Computed values

Crystal & Space group & Method & D(E$_F$) [per eV per atom] \\
\hline
BaAgAs & P-6m2 & r²SCAN+rVV10 & 0.004 \\
CaIn$_5$ & Immm & r2SCAN & 0.42 \\
Ti$_2$NbAl$_5$ & I4/mmm & r2SCAN & 0.61 \\
PdAuIn$_4$ & P4/mmm & r2SCAN & 0.30 \\
HgPu$_2$O$_2$ & I4/mmm & r2SCAN & 0.72 \\
TiP-type HfP & P63/mmc & r2SCAN & 0.27 \\
Ba$_4$Pd$_3$Pt & Pmm2 & r2SCAN & 0.12 \\
Sr3Mg3In8 & Immm & r2SCAN & 0.32 \\
SrNiCuGe2 & I-4m2 & r2SCAN & 0.53 \\
Sc$_4$ZrRh$_5$ & P4/mmm & r2SCAN & 0.51 \\
RhCu5 & C2/m & r2SCAN & 0.41 \\
Mn$_3$Pd$_{12}$In & P4/mmm & r2SCAN & 0.83 \\